Calculated properties

According to r2SCAN on r2SCAN+rVV10 geometries, a C atom (in C3H7AlO; bonded to H, O and 2 C) of the adsorbed product of the step O-H* + O-AlMe(OiPr)* → (O)2Al(OiPr)* + CH4 (earlier: AlMe2(OiPr) monomer binds at O-H and loses Me as CH4) on hydroxylated monoclinic HfO2(-111), with 2.3 terminal OH and 2.3 bridging OH per nm² (coverage 0.76 per nm²) (remark: the product may have lower forms) has a Bader charge of C (ground state) of 0.56 e, a Bader charge of C (with the core hole, counting its charge) of -0.55 e and an adsorbate's gain of Bader electrons with the core hole (which overstates the charge transfer) of 0.14.
At the r2SCAN level, As on Ga's site with added H near the interface of Al2O3 on cation-terminated In0.5Ga0.5As(001) (3.1 Å deep in In<sub>0.5</sub>Ga<sub>0.5</sub>As, from interface 1 at its cation-terminated top (001) face bordering Al<sub>2</sub>O<sub>3</sub>) (remark: one site in one model; the defect moves or rebonds away from this site; its depth differs with its charge; not checked against measurements) shows a binding energy (positive if bound) relative to a free H atom (charge 0 before and after) of 1.75 eV.
At the ωB97X-D3(BJ) level, the transition state for formation of VO(SiHCl<sub>2</sub>)Cl<sub>2</sub> and HCl from VOCl<sub>3</sub> and SiH<sub>2</sub>Cl<sub>2</sub> by homogeneous vapor-phase silylation (singlet reaction channel) shows a V-Cl distance (breaking bond) of 2.43 Å, a V-Cl Mayer bond order (breaking bond) of 0.62, a H-Si distance (breaking bond) of 1.98 Å, a H-Si Mayer bond order (breaking bond) of 0.13, a V-Si distance (forming bond) of 2.61 Å and a V-Si Mayer bond order (forming bond) of 0.70.
At the r2SCAN on HSE06 geometries level, Cr<sub>Ge</sub> in rutile GeO<sub>2</sub> in P4<sub>2</sub>/mnm (charge 0, spin 1, about D2h symmetry, nucleus: O with 3 Ge at 1.87 to 1.91 Å, 3.45 Å from the atom with the most spin, mean of 4 alike) shows a quadrupole coupling eQVzz/h of ¹⁷O of 7.78 MHz and a net spin on the atom (in its Voronoi cell) of 0.003 electrons.
According to RPBE on r2SCAN geometries, Fe diffusing by the vacancy mechanism in VN in P-6m2 (substitutional on the N site, paired with V_N) (remark: not checked against measurements) has a solute-vacancy binding energy (positive if they attract) of 1.40 eV.
According to r2SCAN on HSE06 geometries, Li on Al's site next to a vacancy of N in wurtzite AlN in P63mc (charge -2, spin 1/2, about Cs symmetry, nucleus: N with 4 Al at 1.88 to 1.90 Å, 1.9 Å from the atom with the most spin) (remark: in a test radical the isotropic part was over 25% off the all-electron value) has an isotropic ¹⁴N hyperfine coupling a of 18.8 MHz and an axial ¹⁴N hyperfine coupling b (A∥ = a + 2b) of 1.57 MHz.
According to optB88-vdW on rev-vdW-DF2 geometries, an ordered monolayer of the thiol C12H23F3S (R-SH → RS* + ½ H2, R = 12,12,12-trifluorododecyl) on bare (100) surface of TiN (packing density 4.48 molecules/nm², 2 per supercell) (remark: not checked against measurements) has a reaction energy per molecule (from the uncoated surface and the gas, negative if favourable) of -2.66 eV.
According to PBEsol, polar orthorhombic (Pca21) Hf0.5Zr0.5O2 with Ba on 3.12% of the cation sites and W on 3.12% of the cation sites (stress-free, one quasi-random Hf15Zr15BaWO64 cell) (remark: not checked against measurements) has a Hill bulk modulus of 190 GPa and a Hill shear modulus of 97 GPa.
At the PBEsol on rescaled r2SCAN geometries level, an extra C atom in amorphous Ti35Al15N50 (mean over cells, without zero-point energy) (remark: not checked against measurements; the glass itself settled at a saddle, which makes this unsure; a most stable site has a host atom moved to another place, and a lower one may have been missed; a site's energy may be too low, if the glass itself settled; an unconverged hop may be higher; the glass itself settled at a site, which makes this unsure; for H in metallic glasses such barriers are mostly above the measured ones; a learned potential made the glass) shows an activation energy of diffusion of 3.09 eV.
According to r2SCAN, O-substituted AlSb (F-43m, 1.56% O occupancy on the Sb site, 2.7×10²⁰ cm⁻³) (neutral dopant array, unrelaxed cell (undoped r2SCAN+rVV10 lattice), site symmetry 3m, SOC off) (remark: not checked against measurements) has a magnetic moment per dopant of 1 μB, a magnetic moment on O of 0.04 μB and a magnetic moment on O's neighbors of 0.16 μB.
According to PBEsol on r2SCAN geometries, one impact of a neutral 75 eV Ar atom on bare Si(100)-p(2×2) surface with asymmetric dimers (0 K slab, normal-incidence trajectory whose line lies 1.79 Å from one Si at the top and 0.84 Å from another Si 1.4 Å under the top, taken at the projectile's force maximum) (remark: not checked against measurements; one trajectory, not a mean) has a potential energy (relative to the slab at rest and the projectile far away) of 20.32 eV.
According to r2SCAN with HSE06 band edges, interstitial N in HfSiO4 in I41/amd (in the growth that favours it most, with chemical potentials relative to the elements of -1.03 eV for N) (remark: a lower state may be missing; an unsure finite-size correction; not checked against measurements) has a formation energy with Fermi level at valence band top (charge +5) of -0.06 eV and a formation energy with Fermi level at valence band top (charge +4) of -0.02 eV.
At the LAK on r2SCAN geometries level, an In atom (bonded to 5 O; 2.99 Å from the defect) at an O vacancy with one H 3.4 Å away (charge -1; as H on metal; the missing O was bonded to 3 In and 1 Zn; the metals nearest to the vacant site are In at 1.7 Å, Zn at 2.0 Å, Zn at 2.2 Å, Zn at 2.7 Å and Zn at 3.0 Å) in amorphous In-Zn oxide (In:Zn = 1:3) (remark: such values missed their lab check, which had only other elements; a learned potential made the glass; it may ionize in a larger cell; metals trap two of the electrons, and in HSE06 such forms are almost never as stable as charge +1) shows a quadrupole coupling C_Q of ¹¹⁵In of 173 MHz.
At the RPBE level, Mo diffusion in bulk hcp Ru (remark: the same calculation in r2SCAN missed its lab check) shows an energy of the substitutional Mo above the most stable state of Mo there of 0.00 eV and an energy of the pair of substitutional Mo and a vacancy on Ru sites above the most stable state of Mo there of 2.65 eV.
According to HISS, interstitial hydrogen near the interfaces of a ZrO<sub>2</sub>/SiO<sub>2</sub> bilayer dielectric on Si(001) (a-SiO<sub>2</sub>, 0.3 Å from interface 4 (bottom Si(001) face against SiO<sub>2</sub>), 1 O neighbours for q = +1, 1 Si neighbours for q = -1) (remark: one site in one model; shallow levels aren't counted; its depth differs with its charge) has a stable charge with the Fermi level at the VBM of Si of 1 e and a stable charge with the Fermi level at the CBM of Si of -1 e.
At the B3LYP-D4/C-PCM level, the second transition state in the aqueous cleavage of the Si-Sb bond of SiH2(OH)-SbH2 (a cluster model of antimony-doped silicon) by HF2⁻ with NH4⁺ (3 further explicit waters, etchant at 1 mol/L, its parts already together, associative path; at this point: Si-Sb breaks) shows a Si-Sb distance (bond to the leaving group) of 3.328 Å and a magnitude of the imaginary frequency of 64 cm-1.
According to LDA, polar orthorhombic (Pca21) Hf0.5Zr0.5O2 with Er on 6.25% of the cation sites and compensating vacancies on 1.56% of the O sites ((001) film at 0% biaxial strain, one quasi-random Hf15Zr15Er2O63 cell, uniform polarization reversal through the tetragonal structure) (remark: the same calculation in r2SCAN+rVV10 missed its lab check; real films switch at far lower fields) has an intrinsic coercive field from the path's steepest slope (forward) of 9.9 MV/cm and an intrinsic coercive field from the path's steepest slope (backward) of 7.8 MV/cm.
At the CCSD(T)//ωB97X-D3(BJ) level, the gas-phase dissociative ionization e⁻ + NbCl4(NHMe) → NbCl3(NHMe) + Cl⁺ + 2 e⁻ (remark: not checked against measurements; some of this molecule's thresholds have a large triples correction) shows a thermochemical threshold energy at 0 K of 15.98 eV.
At the r2SCAN+rVV10//rev-vdW-DF2 level, AlH(EtCp) adsorbed on Al/Ru-terminated RuAl(110) (remark: the same calculation in rev-vdW-DF2 missed its lab check; an adsorbate's ring lies on the surface, and has nearly left its metal; some starts fell apart, so it may be short-lived; the slab's lower magnetic state isn't used) shows a formation energy (against Al(s), CH4(g) and H2(g)) of 4.66 eV.
At the r2SCAN level, Cl diffusion along the coincidence interface of Ir(111) with N-terminated wurtzite AlN(000-1) (4:3 supercell match, relative rotation 30°, with the strain (1% and 1%) applied to AlN) (remark: this method missed its lab check; an idealized interface) shows an activation energy including any defect formation (along [-101]) of 1.49 eV, an activation energy including any defect formation (along [1-21]) of 1.49 eV, an activation energy in the easiest direction minus the bulk's of -1.70 eV and an activation energy in the easiest direction minus the bulk's, plus the segregation energy of -4.38 eV.
At the rev-vdW-DF2//r2SCAN+rVV10 level, the etch reaction ZnF2(s) + 2 PMe3(g) → ZnF2(PMe3)2(g) of ZnF<sub>2</sub> (bulk) in P42/mnm (remark: only r2SCAN+rVV10 has a lab check's verdict) shows an overall reaction energy per atom removed of 0.42 eV.
According to ωB97M-V//r2SCAN+rVV10, the reaction H2O(g) → OH* + H* (dissociative adsorption; OH goes to the In atom and H to the N atom) at two bonded surface atoms (bare In and bare N) on bare InN(11-20) surface (in-plane supercell area 1.40 nm²) (remark: not checked against measurements) has an adsorption energy before reaction (negative if bound) of -1.40 eV and a reaction energy (from the separated reactants to the product) of -1.68 eV.
According to r2SCAN, a nearest-neighbor Si<sub>In</sub>–H<sub>i</sub> pair in CuAu-I ordered In<sub>0.5</sub>Ga<sub>0.5</sub>As (In/Ga ordered on alternating (001) planes (real alloy mostly random), charge state 0, Cs symmetry) has a bond length H-Si (at the defect, 64-site cell, one k-point) of 1.517 Å and a net spin moment of 0 μB.
According to binary-encounter-Bethe (BEB) theory on Hartree-Fock orbitals with an ωB97M-V threshold, gaseous In(CH2SiMe3)Cl2 (name: dichloro(trimethylsilylmethyl)indium) (remark: this method missed its lab check) has a peak total electron-impact ionization cross section of 23.5 Å².
According to HSE06, an As vacancy near the pseudomorphic In<sub>0.5</sub>Ga<sub>0.5</sub>As/InP(001) interface (0.8 Å deep in In<sub>0.5</sub>Ga<sub>0.5</sub>As from interface 1, site coordinated by 1 Ga and 3 In) (remark: one site in one model; one charge is only metastable; this method missed its lab check; includes rebonding) has a mass-weighted displacement ΔQ between the charge states (+1/-1) of 13.5 amu^½ Å.
At the DD-r2SCAN level, Fe<sub>Zr</sub> in monoclinic ZrO<sub>2</sub> (N↑ − N↓ equivalent to 6 μB at q = +2 and 5 μB at q = +1) (remark: from an extrapolated curve; such values missed their lab check) shows a relaxation energy (charge +2, from the geometry of charge +1) of 1.14 eV and a Huang Rhys factor (charge +2, from the geometry of charge +1) of 28.
According to binary-encounter-Bethe (BEB) theory on G0W0 levels//ωB97X-D3(BJ), gaseous W(PF3)2 (name: bis(trifluorophosphine)tungsten) (remark: not checked against measurements) has a peak total electron-impact ionization cross section of 19.3 Å² and an electron energy at the peak of the ionization cross section of 89 eV.
At the harmonic transition-state theory on r2SCAN+rVV10//rev-vdW-DF2 level, the reaction MoO2Cl2* → MoO2Cl* + Cl* on Mo(321) precovered with 7.2 CH3 per nm² (1.11 nm² cell) (remark: the same calculation in rev-vdW-DF2 missed its lab check on clean surfaces' barriers; the barrier may be too high, as the path starts above the reactants' lowest state; the layer rearranges into a higher form than its reference, and a lower one may exist; the search may have missed a lower arrangement of the layer; no saddle was found on the path; may be too fast, as any rise to the separated fragments isn't counted) shows a log10 of the reaction probability per collision from the gas (300 °C, if the layer doesn't block it) of 0.0.
At the r2SCAN-D4//ωB97X-D3(BJ) level, ScBr<sub>2</sub>Cl + HCl → ScBrCl<sub>2</sub> + HBr (gas-phase protonolysis) (remark: the same calculation in ωB97M-V missed its lab check on transition metals' reaction enthalpies) shows a reaction enthalpy at 298 K of 0.4 kJ/mol.
According to r2SCAN, Hf<sub>0.5</sub>Zr<sub>0.5</sub>O<sub>2</sub>:Ti (Pca2₁, Ti on 12.5% of cation sites) ((111) film, +2% biaxial strain, Hf<sub>14</sub>Zr<sub>14</sub>Ti<sub>4</sub>O<sub>64</sub> SQS cell, single domain, axis 1 = long axis, axis 3 ∥ P (fluorite reference)) (remark: not checked against measurements) has a piezoelectric constant d33,f of a clamped film (along its normal) of -4.56 pm/V.
At the r2SCAN level, ZnO (P63mc) with Ti on 6.25% of the Zn sites (2.6×10²¹ cm⁻³) (periodic array of neutral dopants, at the undoped r2SCAN lattice, site symmetry m, no spin-orbit coupling) (remark: not checked against measurements; another form is close in energy, and other methods may prefer it) shows a dopant scattering potential for electrons (rms matrix element times cell volume, between states 0.60 Å⁻¹ apart and 1.05 eV from the band edge) of 20 eV Å³.
According to r2SCAN, W_Si at the Si core of the basal-plane 90° Shockley partial dislocation in SiC in P6<sub>3</sub>mc (4H polytype, Burgers vector 1/3⟨1-100⟩, line along ⟨11-20⟩, glide plane (0001), core structure: glide set, with the single-period reconstruction, one defect per 12.3 Å of line) (remark: not checked against measurements) has a transition level above the bulk valence band (+1/0, at the core) of 1.18 eV, a transition level above the bulk valence band (0/-1, at the core) of 1.70 eV, a transition level above the bulk valence band (+2/+1, in the bulk) of 0.76 eV and a transition level above the bulk valence band (+1/0, in the bulk) of 1.34 eV.